* BePb3S2Te2 (space group R3m, #160): DFT-r2SCAN hole mass (harmonic mean over directions) 0.647 m_e
* Sc2SiO5 (space group I41/amd, #141): mBEEF hole mass (harmonic mean over directions) 1.819 m_e
* Zn2SiSeS3 (space group P1): DFT-r2SCAN (remark: doubtful) hole mass (harmonic mean over directions) 0.713 m_e
* CdHfN2 (cadmium hafnium nitride) (space group P3m1, #156): LDA+SOC hole mass (harmonic mean over directions) 0.352 m_e